Computed values

r²SCAN gives LaGaSe2 (space group P21/m) a ρ_calc of 6.08 g/cc, an energy above the lowest-energy combination of other phases of 69 meV atom⁻¹ and a cohesive energy per atom of 4.53 eV/atom. the study of adsorption in BEEF-vdW (on RPBE's structures) gives a (0001) slab of sudovikovite (platinum diselenide) a σ_BEEF-vdW(ΔE_ads(O)) of 0.06 eV, a BEEF-vdW ensemble spread in ΔE_ads(OOH) of 0.31 eV and a standard deviation of E_ads(O) − E_ads(OOH) over the BEEF-vdW ensemble of 0.26 eV. r2SCAN+rVV10 gives CaAg6Cd6 (space group No. 71) a G of 26 GPa and a modulus of elasticity of 70 GPa. r2SCAN+rVV10 gives ZnC2S2O6F6 (space group R-3) a bulk modulus B0 of 20 GPa.